According to ωB97M-V//ωB97X-D3(BJ), gaseous FeBr (name: iron monobromide) (remark: a ground state's spin is unsure) has a Fe 4s character of the orbital vacated on vertical ionization of 71 %, a Br 4p character of the orbital vacated on vertical ionization of 15 %, a vacated-MO fraction outside the free atoms' occupied AO shells (vertical ionization) of 12 % and a r_rms (ionized orbital, vertical ionization) of 1.9 Å.